At the r²SCAN level, Zr₅Si₂Sb₂ in No. 64 shows a net moment of 0.00 μB/atom.
At the r²SCAN level, Ni₂Si₃ in No. 62 shows a bulk modulus of 146 GPa.
According to r²SCAN, the marcasite-type RuN₂ (001) surface has a work function of 3.91 eV.
At the r²SCAN level, InGa₂As₃ in No. 9 shows an electronic permittivity by r2SCAN of 12.05.
According to r²SCAN, interstitial S in Mn5GeSi2 in Amm2 has a binding energy of one added S atom of 0.19 eV, a volume that one added S atom takes up of 13.0 Å³ and a change of the cell's net moment with one S atom added of 0.07 μB.
At the r2SCAN, Reuss's bound at 300 K level, monticellite (CaMgSiO4) in Pnma shows a Reuss bulk modulus at 300 K by r2SCAN of 104.0 GPa. Experimentally, it has a bulk modulus of 113 GPa (monticellite, single crystal, pressure derivative assumed 4, static compression XRD).
According to r²SCAN, Mn3Pd12Ga in P4/mmm has a density of 10.59 g/cm³, an energy above competing phases of 17 meV/atom, a cohesive energy of 4.24 eV/atom and a states at Fermi level of 0.87 per eV per atom.
At the r²SCAN level, Hf₃Nb₂B₆ in No. 65 shows an energy of formation of -0.89 eV/atom.